First-principles data

crystal  space group  case  theory  remark  result
BN (boron nitride)  F-43m, #216  V(B)–V(N) complex, charge +2, spin 1, about C3v symmetry, nucleus: N with 4 B at 1.56 to 1.58 Å, 2.47 Å from the atom with the most spin, mean of 3 alike  r2SCAN on HSE06 geometries  in a test radical the isotropic part was over 25% off the all-electron value  isotropic ¹⁴N hyperfine coupling a 3.17 MHz; axial ¹⁴N hyperfine coupling b (A∥ = a + 2b) 1.15 MHz
beta-silicon nitride  P63/m, #176  Ta(i) defect, charge +2, spin 3/2, about S6 symmetry, nucleus: N with 3 Si at 1.70 to 1.74 Å, 4.47 Å from the atom with the most spin, mean of 6 alike  r2SCAN on HSE06 geometries  in a test radical the isotropic part was over 25% off the all-electron value  isotropic ¹⁴N hyperfine coupling a 0.61 MHz; axial ¹⁴N hyperfine coupling b (A∥ = a + 2b) 0.12 MHz
wurtzite AlN  P63mc  C on N's site, charge +1, spin 1, about C1 symmetry, nucleus: N with 4 Al at 1.87 to 1.90 Å, 3.05 Å from the atom with the most spin  r2SCAN on HSE06 geometries  in a test radical the isotropic part was over 25% off the all-electron value  isotropic ¹⁴N hyperfine coupling a 2.74 MHz; axial ¹⁴N hyperfine coupling b (A∥ = a + 2b) 1.85 MHz
Si2N2O (disilicon dinitride oxide)  Cmc21, #36  N(O)–H(i) complex, charge -1, spin 1/2, about Cs symmetry, nucleus: N with 3 Si at 1.71 to 1.76 Å, 1.76 Å from the atom with the most spin, mean of 2 alike  r2SCAN on HSE06 geometries  this charge is never the stable one; in a test radical the isotropic part was over 25% off the all-electron value  isotropic ¹⁴N hyperfine coupling a 32.0 MHz; axial ¹⁴N hyperfine coupling b (A∥ = a + 2b) 0.92 MHz
GaN (gallium nitride)  -  V(Ga)–H(i) complex, charge +1, spin 3/2, about Cs symmetry, nucleus: N with 4 Ga at 1.94 to 1.96 Å, 2.99 Å from the atom with the most spin, mean of 4 alike  PBEsol on HSE06 geometries  a state with opposed spins is lower; the ground state is unsure  isotropic ¹⁴N hyperfine coupling a 1.15 MHz; axial ¹⁴N hyperfine coupling b (A∥ = a + 2b) 1.01 MHz; quadrupole coupling eQVzz/h of ¹⁴N 0.22 MHz; net spin on the atom (in its Voronoi cell) 0.061 electrons
Si (silicon)  -  Au(Si)–N(Si) complex, charge 0, spin 1, about C3v symmetry, nucleus: N with 3 Si at 1.85 Å, part of the defect, 2.97 Å from the atom with the most spin  PBEsol on HSE06 geometries  the ground state is unsure  isotropic ¹⁴N hyperfine coupling a 0.14 MHz; axial ¹⁴N hyperfine coupling b (A∥ = a + 2b) -0.20 MHz; quadrupole coupling eQVzz/h of ¹⁴N -2.75 MHz; net spin on the atom (in its Voronoi cell) 0.017 electrons
m-hafnium oxide  -  N(O) defect, charge +2, spin 1/2, on the O site with 3 Hf at a mean 2.08 Å, about C1 symmetry, nucleus: N with 1 O at 1.39 Å and 2 Hf at 2.14 to 2.24 Å, part of the defect and with the most spin  DD-PBE0 on HSE06 geometries  -  isotropic ¹⁴N hyperfine coupling a 32.3 MHz; axial ¹⁴N hyperfine coupling b (A∥ = a + 2b) 40.2 MHz; quadrupole coupling eQVzz/h of ¹⁴N -7.09 MHz; net spin on the atom (in its Voronoi cell) 0.777 electrons
monoclinic zirconia  P21/c, #14  N(i) defect, charge 0, spin 1/2, about C1 symmetry, nucleus: N with 1 O at 1.38 Å and 3 Zr at 2.20 to 2.74 Å, part of the defect and with the most spin  DD-PBE0 on HSE06 geometries  this charge is never the stable one  isotropic ¹⁴N hyperfine coupling a 21.9 MHz; axial ¹⁴N hyperfine coupling b (A∥ = a + 2b) 36.7 MHz; quadrupole coupling eQVzz/h of ¹⁴N -5.89 MHz; net spin on the atom (in its Voronoi cell) 0.687 electrons
rutile GeO2  P42/mnm  N on O's site next to a vacancy of O, charge +2, spin 1/2, about C2v symmetry, nucleus: N with 3 Ge at 1.86 to 2.11 Å, part of the defect and with the most spin  DD-PBE0 on HSE06 geometries  -  isotropic ¹⁴N hyperfine coupling a 36.6 MHz; axial ¹⁴N hyperfine coupling b (A∥ = a + 2b) 43.2 MHz; quadrupole coupling eQVzz/h of ¹⁴N 2.86 MHz; net spin on the atom (in its Voronoi cell) 0.895 electrons